Computed values

With r2SCAN+rVV10 on rescaled rev-vdW-DF2 geometries, we obtain for atomic fluorine incorporated interstitially in tetragonal MoSi₂ just below its Si-terminated (112) facet (8 F* per cell, areal density 9.7 nm⁻², weakest-binding one moved to its minimum-energy site in the first 2.15 Å under the surface, other F* staying adsorbed) (remark: the same calculation in rev-vdW-DF2 missed its lab check on pure metals) an energy relative to the adsorbed state F* of 5.63 eV. With r2SCAN, we obtain for an O atom (bonded to 1 In and 3 Zn; to 1 In and 2 Zn without the defect; 2.78 Å from the defect) at interstitial H (charge -1; as a hydroxyl; nearest metals Zn at 2.4 Å, Zn at 2.4 Å, Zn at 2.6 Å, Zn at 2.8 Å and In at 2.9 Å) in amorphous indium zinc oxide with an atomic In:Zn ratio of 1:5 (remark: not checked against measurements; a learned potential made the glass; it may ionize in a larger cell; metals trap two of the electrons, and in HSE06 such forms are almost never as stable as charge +1; without the cell's charged background, about 0.2 eV higher per unit of positive charge; with the core hole its sign may differ) an initial-state O 1s binding energy relative to the average for oxygen in the defect-free film of 0.21 eV and an initial-state chemical shift of the O 1s XPS binding energy from the same atom's defect-free value of 0.29 eV.